Simulation summary

At the PBEsol + Boltzmann transport with electron-phonon scattering level, B2 CuBe (remark: the same calculation in r2SCAN missed its lab check on Hall coefficients for a constant mean free path) shows an ordinary R_H (295 K, B → 0) of 0.366 ×10⁻¹⁰ m³/C and a lattice-scattering-limited Hall mobility at 295 K of 9.2 cm²/Vs.

According to r²SCAN + spin-orbit coupling + Boltzmann transport with a constant mean free path, ZrIr3B4 (space group P63/m, No. 176) (r2SCAN structure) (remark: the same calculation in r2SCAN missed its lab check; so anisotropic that a polycrystal's value can lie far from the mean) has an initial slope dρ_H/dB of the ordinary Hall resistivity for B ∥ a at 295 K (negative if electron-like) of -6.78 ×10⁻¹⁰ m³/C, an ordinary Hall resistivity per unit field ρ_H/B at 295 K for weak B along c (negative for electron-like conduction) of 2.14 ×10⁻¹⁰ m³/C and a directional mean of the ordinary Hall coefficient for ω_cτ ≪ 1 at 295 K (R_H < 0 for electrons) of -3.81 ×10⁻¹⁰ m³/C.

According to PBEsol + Boltzmann transport with a constant mean free path, LaPd2Si2 (space group I4/mmm) (r2SCAN structure) (remark: the same calculation in r2SCAN missed its lab check) has an initial slope dρ_H/dB of the ordinary Hall resistivity for B ∥ a at 295 K (negative if electron-like) of 1.60 ×10⁻¹⁰ m³/C, an ordinary Hall resistivity per unit field ρ_H/B at 295 K for weak B along c (negative for electron-like conduction) of -1.20 ×10⁻¹⁰ m³/C and a directional mean of the ordinary Hall coefficient for ω_cτ ≪ 1 at 295 K (R_H < 0 for electrons) of 0.670 ×10⁻¹⁰ m³/C.

According to HSE06 + Boltzmann transport with a constant mean free path, YIr3 (space group R-3m, No. 166) (r2SCAN structure) (remark: the same calculation in r2SCAN missed its lab check) has an initial slope dρ_H/dB of the ordinary Hall resistivity for B ∥ a at 295 K (negative if electron-like) of 1.41 ×10⁻¹⁰ m³/C, an ordinary Hall resistivity per unit field ρ_H/B at 295 K for weak B along c (negative for electron-like conduction) of 0.203 ×10⁻¹⁰ m³/C and a directional mean of the ordinary Hall coefficient for ω_cτ ≪ 1 at 295 K (R_H < 0 for electrons) of 1.01 ×10⁻¹⁰ m³/C.

At the r²SCAN + spin-orbit coupling + Boltzmann transport with a constant mean free path level, MgCu2-type SrAl2 (space group Fd-3m, No. 227) (r2SCAN structure) (remark: the same calculation in r2SCAN missed its lab check) shows an ordinary R_H (295 K, B → 0) of 4.03 ×10⁻¹⁰ m³/C.

At the r²SCAN + Boltzmann transport with a constant mean free path level, TiPdGe (space group Pnma) (r2SCAN structure, axes b < a < c) (remark: this method missed its lab check; its Fermi surface is small, so slight doping could change this greatly; the bands' parts of the mean Hall coefficient nearly cancel, so unequal scattering could change even its sign) shows an initial slope dρ_H/dB of the ordinary Hall resistivity for B ∥ a at 295 K (negative if electron-like) of -22.3 ×10⁻¹⁰ m³/C, an initial slope dρ_H/dB of the ordinary Hall resistivity for B ∥ b at 295 K (negative if electron-like) of 103 ×10⁻¹⁰ m³/C, an ordinary Hall resistivity per unit field ρ_H/B at 295 K for weak B along c (negative for electron-like conduction) of 51.6 ×10⁻¹⁰ m³/C and a directional mean of the ordinary Hall coefficient for ω_cτ ≪ 1 at 295 K (R_H < 0 for electrons) of 44.1 ×10⁻¹⁰ m³/C.

According to HSE06 + Boltzmann transport with a constant relaxation time, Hf4CuP (space group P4/mcc, No. 124) (r2SCAN structure) (remark: the same calculation in r2SCAN missed its lab check on Hall coefficients for a constant mean free path) has an initial slope dρ_H/dB of the ordinary Hall resistivity for B ∥ a at 295 K (negative if electron-like) of 2.14 ×10⁻¹⁰ m³/C, an ordinary Hall resistivity per unit field ρ_H/B at 295 K for weak B along c (negative for electron-like conduction) of 2.59 ×10⁻¹⁰ m³/C and a directional mean of the ordinary Hall coefficient for ω_cτ ≪ 1 at 295 K (R_H < 0 for electrons) of 2.29 ×10⁻¹⁰ m³/C.

At the r²SCAN + Boltzmann transport with a constant relaxation time level, Rh6Sn4B (space group P63/mmc, No. 194) (r2SCAN structure) (remark: this method missed its lab check on Hall coefficients for a constant mean free path; a component's sign depends on the scattering that is assumed; so anisotropic that a polycrystal's value can lie far from the mean) shows an initial slope dρ_H/dB of the ordinary Hall resistivity for B ∥ a at 295 K (negative if electron-like) of 10.3 ×10⁻¹⁰ m³/C, an ordinary Hall resistivity per unit field ρ_H/B at 295 K for weak B along c (negative for electron-like conduction) of -6.41 ×10⁻¹⁰ m³/C and a directional mean of the ordinary Hall coefficient for ω_cτ ≪ 1 at 295 K (R_H < 0 for electrons) of 4.72 ×10⁻¹⁰ m³/C.